First-principles data

Q: What does CCSD(T) with measured sublimation enthalpies and rev-vdW-DF2's formation energy of the solid give for the overall reaction MoCl4(g) + 8 SiH2I2(g) = MoSi2(s) + 4 SiI4(g) + 2 SiCl2(g) + 8 H2(g)?
A: The enthalpy change of the reaction at 298 K is -2.55 eV.

Task: estimate the B2GP-PLYP-D3(BJ)//ωB97X-D3(BJ) result for the gas-phase dissociative electron attachment e⁻ + Co(vtms)(CO)(NO) → Co(vtms)(CO) + NO⁻ (vtms: vinyltrimethylsilane) (remark: not checked against measurements; spin-contaminated; an electronic state is unsure).
Answer: thermodynamic threshold (T = 0 K) 1.96 eV

Q: What does r²SCAN with semicore states give for an O atom (bonded to 1 In and 2 Ga at 1.82 to 2.08 Å) (the higher in coupling of 2 such) in amorphous In-Ga-O with In:Ga = 1:5 (defect-free, quenched sample 5) (remark: such values missed their lab check; a learned potential made the glass)?
A: The NQCC C_Q for ¹⁷O is 5.30 MHz.

Task: estimate the ωB97M-V/C-PCM//B3LYP-D4 result for Si–C bond cleavage by HF in the low-k organosilicate cluster model Si(OH)3-CH3 in aqueous solution (6 further explicit waters, etchant at 1 mol/L, associative path) (remark: this method missed its lab check; the change with temperature is unreliable).
Answer: lg(k/s⁻¹) per bond from Eyring theory at 80 °C and c(etchant) = 1 mol/L -14.5

Q: What does PBEsol ΔSCF on r²SCAN+rVV10 geometries give for a surface Ir atom (bonded to 9 Ir, and to Se of the adsorbate; 0.1 Å above the adsorbate-free surface's top heavy atom) beside intact adsorbed H2Se on pristine Ir(111) (coverage 0.98 per nm²) (remark: its lab check passed, but had no case like this; at best metastable, as a reacted form is lower)?
A: The Ir 4f7/2 core-level binding energy relative to EF (calibrated against one experimental peak) is 60.64 eV and the Ir 4f7/2 core-level shift with respect to the substrate line is -0.17 eV.

Task: estimate the rev-vdW-DF2 result for the reaction SiH3Cl* → SiH3* + Cl* on Si-terminated IrSi(011) (axes b < a < c) precovered with 8.9 Cl per nm² (1.57 nm² cell) (remark: not checked against measurements).
Answer: surface reaction energy ΔE, each adsorbate in its own cell -0.56 eV

Q: What does DFT-HSE06 give for Os on Ga's site in InGaZnO4 in P2/m (Ga and Zn ordered in rows, charge 0, spin 3/2, about Cs symmetry, nucleus: In with 6 O at 2.14 to 2.24 Å, 3.63 Å from the atom with the most spin, mean of 2 alike) (remark: rough, as it's sensitive to the k-mesh; the isotropic part lacks core polarization)?
A: The smallest-magnitude principal component of the indium-115 hyperfine interaction is 14.3 MHz, the indium-115 hyperfine tensor eigenvalue with the second-largest absolute value is 14.4 MHz and the largest-magnitude principal value of the ¹¹⁵In hyperfine tensor is 17.2 MHz.

Task: estimate the LAK on r²SCAN geometries result for an In atom (bonded to 6 O at 2.11 to 2.45 Å) in amorphous phase of In-Ga-Zn-O with 3:2:1 cation stoichiometry (defect-free, quenched sample 7) (remark: such values missed their lab check, which had only other elements; a learned potential made the glass).
Answer: ¹¹⁵In quadrupole coupling C_Q (eQV_zz/h) 93 MHz

Task: estimate the DFT-PBEsol result for the band of the rock of CH3 bonded to Si (mixed with the antisymmetric Si-C stretch of CH3 bonded to Si; the 3rd highest in wavenumber of 3 such; 2 modes per cell) at the reacting site after the step O-H* + SiMe3(NMe2) → O-SiMe3* + HNMe2 on Ge(100)-(2×1), with one OH and one H on each dimer, and every OH on the same side of the row (1.3 nm² cell) (remark: not checked against measurements; the product may have lower forms).
Answer: IR intensity per cell with the field normal to the surface 6.5 km/mol

Q: What does DD-PBE0 on HSE06 geometries give for Rh substituting for Zr in monoclinic zirconium dioxide (charge +1, spin 1, about C1 symmetry)?
A: The spin population summed over all O atoms is 0.88 electrons, the spin population summed over all Rh atoms is 1.12 electrons and the spin population summed over all Zr atoms is 0.00 electrons.

Q: What does DFT-r2SCAN give for polar orthorhombic (Pca21) ZrO2 with Mg on 3.12% of the cation sites, compensating vacancies on 1.56% of the O sites and uncompensated vacancies on 3.12% of the O sites (stress-free, one quasi-random Zr31MgO61 cell) (remark: not checked against measurements)?
A: The lattice constant a is 5.257 Å, the unit-cell dimension along the b axis is 5.070 Å and the c-axis lattice constant is 5.097 Å.

Task: estimate the DFT-r2SCAN result for a Zn atom (bonded to 4 O; to 3 O without the defect; 2.91 Å from the defect) at an O vacancy holding two H (charge 0; as two H on metals; the missing O was bonded to 2 Ga and 1 Zn; nearest metals Ga at 2.0 Å, Zn at 2.0 Å, Ga at 2.3 Å, Ga at 3.2 Å and Ga at 3.2 Å) in amorphous Ga-Zn-O with Ga:Zn = 2:1 (remark: such values missed their lab check; a learned potential made the glass).
Answer: ⁶⁷Zn quadrupole coupling C_Q (eQV_zz/h) -8.9 MHz and electric field gradient asymmetry parameter 0.86